DFT results

HSE gives the (110) surface of Ti2Nb3N5 [I4/mmm] (6.5 Å film) a work function Φ of 2.63 eV.
SOGGA predicts that Al₂WV₃C₂(112̄0) [P3m1] (t_film = 5.8 Å) has a work function Φ of 3.97 eV.
HSE predicts that the (110) surface of CoPtCuAl5 [P4mm] (6.0 Å film) (remark: doubtful) has a work function Φ of 4.65 eV.
rev-vdW-DF2 gives the (100) surface of CrB-type LaGa [Cmcm] (8.9 Å film) a work function Φ of 2.87 eV.
LDA gives a (001)-oriented slab of WV (film thickness ~9 Å, {110}-oriented with respect to the parent cubic axes, Hf in place of the outermost V) a work function Φ of 4.86 eV.
GGA-PBEsol predicts that Fe₂La₂P₂N(110) [C2/m] (t_film = 10.4 Å) has a work function Φ of 2.23 eV.
r²SCAN predicts that Sc₂C(112̄0) [P3̄m1] (t_film = 11.5 Å) has a work function Φ of 3.03 eV.
rev-vdW-DF2 predicts that AgSr₂(100) [Pnma] (t_film = 8.8 Å) has a work function Φ of 2.71 eV.